Simulation summary

DFT (r2SCAN) run on IrRu₂W (Cmcm), wavelength: 633, thickness: 10 finished: CIE b* = -1, metric chroma (C*) = 2, α_sol (flat surface) = 37 %, daylight transmittance at a film thickness of 10 nm = 9 %, energy width of the hyperbolic regime = 0.00 eV, ΔR between polarizations at 633 nm = 6 points